Simulation summary

r2SCAN+rVV10 gives a single Rh atom adsorbed on monolayer 1T-PtS$_2$ a nearest-neighbor S distance at the saddle point of the minimum-barrier hop of 2.24 angstrom, a h$_{TS}$ of the easiest hop (zero at the clean surface's outermost atom) of 1.34 angstrom, a q$_{Bader}$(TS), lowest-barrier hop of 0.34 e and an absolute Hirshfeld spin moment of the adatom at the saddle point of the easiest hop of 0.81 μB.
DFT-HSE06 gives near-interface V_Si in a SiO$_2$/Si$_{0.5}$Ge$_{0.5}$(001) stack (Si$_{0.5}$Ge$_{0.5}$ strained to Si) (7.9 Å from interface 1 on the Si$_{0.5}$Ge$_{0.5}$ side, at a site with 2 Ge and 2 Si nearest neighbours) (remark: one site in one model; the defect moves or rebonds away from this site; this method missed its lab check) an isotropic Si-29 hyperfine coupling constant of the atom with the largest spin density, charge state -3 of -680.8 MHz.
HSE06 on r2SCAN geometries predicts that an H atom (neighbours Ga at 1.62 Å (which has 5 O), In at 1.81 Å (4 O); nearest O at 2.25 and 2.32 Å) at an O vacancy with one H 3.5 Å away (charge -1; as H on metal; the missing O was bonded to 3 In and 1 Ga; the metals nearest to the vacant site are In at 1.6 Å, In at 1.8 Å, In at 2.2 Å, Zn at 3.5 Å and Ga at 3.6 Å) in amorphous InGaZnO$_4$ (remark: such values missed their lab check, which had only other elements; a learned potential made the glass; metals trap two of the electrons, and in HSE06 such forms are almost never as stable as charge +1) has a C_Q (e²qQ/h) of ²H of 0.105 MHz and a quadrupolar asymmetry parameter η$_Q$ of 0.14.
DFT-PBEsol gives perovskite BaZrO3 with 2 Nb for Zr and 1 Ba vacancy in 8 formula units (lowest arrangement found, stress-free, space group R-3m, pseudocubic axes a ≤ b ≤ c) (remark: the same calculation in PBEsol on the r2SCAN+rVV10 structure missed its lab check) an ε$_∞$ along a of 5.12, a bb component of the electronic dielectric tensor of 5.12 and an optical-frequency dielectric constant for E ∥ c of 5.12.
DFT-PBEsol gives Sr/Ta co-substituted rutile TiO$_2$ (1 Sr and 2 Ta per 16 f.u., each replacing one Ti) (minimum-energy configuration among those examined, no residual stress, sp. gr. P1, rutile parent-cell axes (a ≤ b)) (remark: not checked against measurements; the rutile cell can't hold a distortion that may lower it; the cell is polar, so this may be a frozen ferroelectric's response; undoped rutile TiO2 comes out much too soft; includes local shifts around the defects) an ionic polarization calculated from formal charges of 15.9 μC/cm².
HSE06-D3(BJ)//r2SCAN+rVV10 gives the reaction SnH3* + H* → SnH2* + H2(g) (elimination from an adsorbed fragment; the group's H leaves with the other site's H) at the two atoms of one dimer (Si-SnH3 and Si-H) on (001)-oriented Si with an otherwise H-saturated 2×1 surface reconstruction (simulation cell of area 2.36 nm²) (remark: not checked against measurements) an activation energy of 2.08 eV and an overall ΔE‡ including the desorption step (greatest rise from any state to any that follows it) of 2.08 eV.
RPBE on r2SCAN+rVV10 geometries gives one Ta adatom on freestanding perfect 1H-MoS$_2$ monolayer with the in-plane lattice expanded by 6% biaxially (remark: not checked against measurements; the top is a crossing of two electronic states; a trap on the path costs more to leave) a barrier to cross the sheet from its landing position of 1.33 eV.
a mean-field microkinetic model on rev-vdW-DF2 (worse than guessing on published processes) gives thermal ALD of RhAl on Al/Rh-terminated RhAl(110) from Rh(Me-amd)(CO)2, then AlH(CH3)2 (doses: 10 Pa for 2 s then 100 Pa for 10 s, with 5 s purges, Me-amd: N,N'-dimethylacetamidinate) (remark: this model missed its lab check; growth from the precursor alone may be false; the precursor already loosens a ligand as it lands; the model has no sink for the precursor's carbon, so any that stays limits growth; by-products leave only because the model's crowding weakens their binding; unlimited, CVD-like growth from an endless supply of gas, off the film's composition, with solid Al2O3 favoured) a net Al GPC at 100 °C of 0.00 atoms/nm² and a net Rh GPC at 100 °C of 1.5 atoms/nm².
HSE06-D3(BJ)//r2SCAN+rVV10 with a ωB97M-V cluster correction predicts that the reaction OH* + EtOH → OEt* + H2O (surface group's replacement) on SiO$_2$(101) (α-cristobalite, 4.9 single silanols/nm²) (simulation cell of area 1.63 nm²) (remark: not checked against measurements) has a forward barrier from the adsorbed state of 1.52 eV, a ΔE‡ relative to separated reactants of 0.68 eV and a reverse barrier from the adsorbed products of 1.50 eV.
PBE0-D3(BJ) on r2SCAN+rVV10 geometries gives the reaction Zr-O + H2S → Zr-SH + H-O of one molecule with one Zr-O bond in a-ZrO$_2$ (a single typical 2.13 Å bond between the attacked Zr (bound to 7 O) and the leaving O (bound to 3 Zr, angles to the bond 123° and 127°)) (remark: a learned potential made the glass) a calculated E$_g$ (Γ point, unreacted cell without the molecule) of 5.95 eV.
r2SCAN+rVV10 gives an MFM capacitor at V = 0 (film: Pca21 Hf$_{0.5}$Zr$_{0.5}$O$_2$ (001), both electrodes: Ru (0001)) (8 cation planes thick, ordered alloy, hcp Ru strained to fit the film, abrupt single-domain model, polarization counted from cubic fluorite, polarized from bottom to top, with one O vacancy in the outermost layer at the top interface, one per 79 Å², neutral cell, planes counted from the interface that the polarization points away from) (remark: not checked against measurements; the electrode is strained by up to 5.9%) a defect-induced band shift in cation layer 1 with respect to the Fermi level of -0.03 eV, a defect-induced band shift in cation layer 2 with respect to the Fermi level of -0.04 eV, a defect-induced band shift in cation layer 3 with respect to the Fermi level of -0.06 eV, a defect-induced band shift in cation layer 4 with respect to the Fermi level of -0.08 eV, a defect-induced band shift in cation layer 5 with respect to the Fermi level of -0.10 eV and a defect-induced band shift in cation layer 6 with respect to the Fermi level of -0.12 eV.
HISS predicts that hafnium-site germanium in HfZrO$_4$ (Pc, #7) (net magnetization 1 μB (q = -1), 0 μB (q = -2)) (remark: one charge is never the lowest (negative U); the host also self-traps holes; such values missed their lab check) has a FWHM at 0 K of the luminescence from hole capture by a centre of charge -2 of 0.62 eV.